W on Ga's site with added H near the interface of amorphous Al2O3 on β-Ga2O3(-201), β-Ga2O3, d = 7.0 Å from interface 1 by TASK (remark: one site in one model; the passivant doesn't stay bonded at the defect; its depth differs with its charge; not checked against measurements) → (+4/+3) CTL referenced to the VBM of β-Ga2O3 1.12 eV, (+3/+2) CTL referenced to the VBM of β-Ga2O3 1.85 eV, (+2/+1) CTL referenced to the VBM of β-Ga2O3 2.84 eV, (+1/0) CTL referenced to the VBM of β-Ga2O3 3.68 eV
O vacancy defect near the interface of an amorphous SiO2 film with a β-Ga2O3(-201) substrate, 3.7 Å into β-Ga2O3 from interface 1, site bonded to 3 Ga by TASK (remark: one site in one model; a metastable level in HSE06; a nearby site is lower; a lower state of another sort isn't counted; not converged with the cell's size; the same calculation in HSE06 missed its lab check) → (+2/+1) CTL referenced to the VBM of β-Ga2O3 2.36 eV